Calculated properties

Mg_Zn in LaPt4Zn in Cmmm (on 1 of 6 sublattice sites) was studied in r2SCAN+SOC, where its electronic density of states near the Fermi level (within about 0.4 eV) equals 0.429 states/eV per atom.